antipolar orthorhombic (Pbca) Hf0.5Zr0.5O2 with Ba on 3.12% of the cation sites and compensating vacancies on 1.56% of the O sites, clamped to the polar phase's (001) plane at 0% biaxial strain, in its own lowest orientation, one quasi-random Zr16Hf15BaO63 cell | r2SCAN+rVV10 | average Bader charge of Ba: 1.54 e | average Bader charge of Hf: 2.73 e | average Bader charge of Zr: 2.69 e | average Bader charge of O: -1.35 e